According to PBE, L12 Cu3Fe (remark: not the ground state) has a net magnetic moment μ of 0.65 μB/atom. At the r²SCAN level, a (100) slab of PSnSr [P4/nmm, #129] (t_film = 4.3 Å) (remark: doubtful: it includes the strain energy of another functional's geometry) shows a surface formation energy of 0.73 J/m^2. According to PW91, a (110) slab of GaNb2Rh [Pmmm, #47] (t_film = 6.9 Å) has a WF of 4.70 eV. According to PBEsol, a (11-20) slab of IrRu [P-6m2, #187] (t_film = 9.5 Å) has a surface formation energy of 3.78 J/m^2. According to LDA, a (11-20) slab of SiSn [P3m1, #156] (d_slab = 4.3 Å, hydrogen termination) has an ionization potential (IP) of 5.10 eV. According to MACE-MPA-0 (machine-learned potential), Ca4OPSb [I4mm, #107] has a lowest optical-branch frequency at the BZ center (negative for an imaginary mode) of 78.41 cm⁻¹. According to HSE06, a (10-10) thin film of CrTe (with a thickness of about 10 Å) (remark: doubtful: this k-mesh is coarse for a metal) has a WF of 4.78 eV. According to SCAN, Tl2TiF6 [P-3m1] (remark: doubtful: it includes the strain energy of another functional's geometry) has an E_f of -2.98 eV atom⁻¹.